The H–vacancy complex in Mo [Im-3m, no. 229] (H coordinated by 5 Mo) was studied in DFT (r2SCAN), where its d_min(H-Mo) equals 1.88 Å and its off-centre distance of hydrogen from the closest ideal molybdenum site (vacated) equals 1.26 Å.
A surface Ga atom (bonded to 3 O, and to F of the adsorbate; 1.2 Å below the adsorbate-free surface's top heavy atom) beside intact adsorbed WF6 on bare non-crystalline InGaZnO4 (coverage 0.86 × 10¹⁴ cm⁻²) was studied in PBEsol ΔSCF on r2SCAN+rVV10 geometries (remark: its lab check passed, but had no case like this; one small patch, and a learned potential made the glass; partly dissociated, with a bond stretched by over 18%; a bond of the surface opens), where its Ga 2p3/2 BE shift from the substrate signal equals 1.08 eV.